Crystal  Space group  System  Theory  Remark  Density of states at the Fermi level [states/(eV atom)]
Re  No. 194  freestanding 0.63-nm-thick (10-11)-oriented thin film, 6 atomic layers thick, outermost Re layer on each side 0.35 Å from the subsurface layer before relaxation  RPBE on rescaled r2SCAN geometries  -  1.16
ZrN  No. 225  freestanding 1.13-nm-thick (110)-oriented thin film, number of atomic layers N = 7  r2SCAN  magnetic here, unlike the bulk, perhaps spuriously  0.387